MACE-MPA-0 (machine-learned potential) run on HfN₆Ti₄Zr (C2, no. 5) finished: S-wave velocity of the polycrystalline material = 4.275 km s⁻¹, Debye temperature from elastic wave velocities = 647.9 K
HSE06 run on PtSiTi (F4̄3m, no. 216), neutral Liᵢ center, 24-atom host supercell (remark: doubtful) finished: total spin moment per cell = 0.013 Bohr magnetons, highest spin moment of any atom = 0.002 Bohr magnetons
optB88-vdW run on (001)-oriented Mo₂W surface (Fmmm, no. 69), 13.3 Å slab finished: vacuum work function = 4.8 eV
PBEsol run on AlC₂Nb₂Ti (P3m1, no. 156), neutral Vac_{Nb} center (site 1 of 4), 48-atom host supercell finished: D(E) averaged from about 0.4 eV below to about 0.4 eV above EF = 0.355 states/eV per atom
PBEsol run on Al₄NiRu (R3̄m, no. 166), Pd_{Ru} center, 1 of 4 replaced finished: lattice parameter along the a axis = 4.045 Å, cell length c = 20.04 Å, mean dopant-site bond length (CN = 8) = 2.557 Å, lattice volume change on a per-atom basis = 0.398 %
PET-OMat-S (machine-learned potential) run on HfS₄Ti, neutral Hf_{Ti} center in a sheet, relative to the pure elements, supercell of 36 atoms finished: formation energy E_f = -0.9 eV
PBEsol run on S₅Se₃W₄ (Pm, no. 6), In_{W} center (site 3 of 4), 12.5% In doping (remark: doubtful: the moment doesn't fit the electron count, so bands are partly filled on this k-mesh) finished: total spin moment per cell = 0.781 Bohr magnetons, highest spin moment of any atom = 0.119 Bohr magnetons
PBE run on ScGa2AlO6 (Cm), neutral Ga vacancy (site 2 of 2), 30-atom cell finished: average outward relaxation of the first-neighbor shell around the defect = 0.153 Å, largest host-atom relaxation distance = 0.321 Å